DFT results

Rb2GeBr2I2 [I4/mmm]; r2SCAN+SOC (remark: doubtful: it includes the strain energy of another functional's geometry); ΔE<sub>f</sub> -1.4 eV/atom
Ta3Sn [Pm-3n]; HSE06 (remark: doubtful: it includes the strain energy of another functional's geometry); ΔE<sub>f</sub> -0.1 eV/atom